Computed values

compound	case	functional	remark	ETS − E(separated reactants) [eV]	transition-state destabilization by the inhibitor (positive if raised), inhibited minus uninhibited surface at their respective best sites [eV]
bare (110) face of tungsten	reaction HfI4 → HfI3* + I* at a full inhibitor layer of ethanol (bound by EtOH → C2H5O* + ½ H2; 6.7 per nm²), less one molecule per cell,, 1.48 nm² supercell	optB88-vdW//r²SCAN+rVV10	not checked against measurements; a lower path may exist; from a constrained structure, not a true saddle; the inhibitors move aside, over an unknown barrier; the reference layer relaxed to a lower form; the top may be a constrained point on the way into the layer	0.09	4.56